Calculated properties

InGa$_{2}$AlO$_{6}$ (R3), uniaxially strained by -1.5% along [1-100] by DFT (PBEsol) => lattice constant c 13.69 Å, density 6.202 g/cm³, mean distance to the nearest neighbour 1.929 Å, shortest distance from In to its first shell of neighbours 2.075 Å, longest distance from In to its first shell of neighbours 2.271 Å, mean transverse strain 0.490 %
LaSb$_{2}$FeO$_{6}$ (R3) by DFT (PBEsol) (remark: doubtful) => lattice constant c 14.25 Å
InGa$_{2}$P$_{3}$ (I-4m2), uniaxially strained by -2.4% along [100] by DFT (r2SCAN) => lattice constant c 17.08 Å, density 4.427 g/cm³, mean distance to the nearest neighbour 2.388 Å, shortest distance from P to its first shell of neighbours 2.356 Å, longest distance from P to its first shell of neighbours 2.521 Å, mean transverse strain 0.556 %
ordered InP$_{0.2}$As$_{0.8}$ (I-4), uniaxially strained by -3% along [100] by DFT (LDA) => lattice constant c 6.063 Å, density 5.653 g/cm³, mean distance to the nearest neighbour 2.560 Å, shortest distance from P to its first shell of neighbours 2.522 Å, longest distance from P to its first shell of neighbours 2.527 Å, mean transverse strain 1.074 %
Ba$_{3}$SnTi$_{2}$O$_{9}$ (P4/mmm), biaxial ε$_{∥}$ = -0.5%, (100) plane by DFT (PBE) => lattice constant c 12.13 Å, density 6.352 g/cm³, mean distance to the nearest neighbour 2.172 Å, shortest distance from Sn to its first shell of neighbours 2.029 Å, longest distance from Sn to its first shell of neighbours 2.122 Å, strain normal to the (100) plane 0.356 %
Cs$_{2}$Sn$_{2}$Cl$_{3}$Br$_{3}$ (P4mm), uniaxially strained by +1.6% along [100] by DFT (PBE) => lattice constant c 11.51 Å, density 3.638 g/cm³, mean distance to the nearest neighbour 3.077 Å, shortest distance from Sn to its first shell of neighbours 2.702 Å, longest distance from Sn to its first shell of neighbours 3.009 Å, mean transverse strain -0.234 %
diplatinum silicide (P6$_{3}$/mmc), at 10 GPa by DFT (PBE) (remark: doubtful) => lattice constant c 6.017 Å
CuSnO$_{2}$ (P4mm), uniaxially strained by +4.5% along [001] by PBE+D3(BJ) (remark: doubtful) => lattice constant c 4.242 Å
Ba2SrSi6 (P-3m1), -1.5% biaxial strain in the (10-10) plane by DFT (PBEsol) => lattice constant c 15.21 Å, density 4.159 g/cm³, mean distance to the nearest neighbour 2.664 Å, shortest distance from Sr to its first shell of neighbours 3.123 Å, longest distance from Sr to its first shell of neighbours 3.137 Å, strain normal to the (10-10) plane 1.047 %
SrTiO3 (R3m), +2.25% biaxial strain in the (11-20) plane by DFT (PBE) => lattice constant c 7.014 Å, density 4.776 g/cm³ [measured: unstrained SrTiO3 (Pm-3m): density 5.123 g/cm³ (298 K)]
CuAl$_{3}$ (R-3m), biaxial ε$_{∥}$ = +1%, (11-20) plane by DFT (PBE) => lattice constant c 26.41 Å, density 3.924 g/cm³, mean distance to the nearest neighbour 2.663 Å, shortest distance from Cu to its first shell of neighbours 2.617 Å, longest distance from Cu to its first shell of neighbours 2.847 Å
SrZrZn4Sb4 (P2/m) by DFT (PBEsol) (remark: doubtful) => lattice constant c 7.741 Å
TaWSe$_{4}$ (P-6m2), uniaxially strained by -2% along [11-20] by PBE+D3(BJ) => lattice constant c 12.72 Å, density 9.267 g/cm³, mean distance to the nearest neighbour 2.555 Å, shortest distance from Se to its first shell of neighbours 2.539 Å, longest distance from Se to its first shell of neighbours 2.586 Å, mean transverse strain 0.359 % [measured: unstrained W0.50Ta0.50Se2 (alloy, CdCl2 type, R-3m): density 8.999 g/cm³ (powder, X-ray density)]
C40 tantalum digermanide, biaxial ε$_{∥}$ = -3%, (10-10) plane by DFT (r2SCAN) => lattice constant c 6.540 Å, density 11.76 g/cm³, mean distance to the nearest neighbour 2.592 Å, shortest distance from Ta to its first shell of neighbours 2.605 Å, longest distance from Ta to its first shell of neighbours 2.964 Å, strain normal to the (10-10) plane 1.750 % [measured: unstrained TaGe2 (CrSi2 type, P6222): a = 4.958, c = 6.751 Å, density 11.392 g/cm³ (X-ray density)]
Na$_{2}$PO$_{8}$Cl (P3) by DFT (PBEsol) => lattice constant c 10.30 Å, density 1.288 g/cm³, mean distance to the nearest neighbour 1.616 Å, shortest distance from Cl to its first shell of neighbours 1.454 Å, longest distance from Cl to its first shell of neighbours 1.455 Å
NiAs-type MoN (P63/mmc), -1.6% biaxial strain in the (10-10) plane by DFT (PBEsol) => lattice constant c 5.560 Å, density 9.511 g/cm³, mean distance to the nearest neighbour 2.141 Å, shortest distance from Mo to its first shell of neighbours 2.141 Å, longest distance from Mo to its first shell of neighbours 2.146 Å, strain normal to the (10-10) plane 1.223 % [measured: unstrained MoN (hexagonal): density 9.18 g/cm³ (theoretical (full) density)]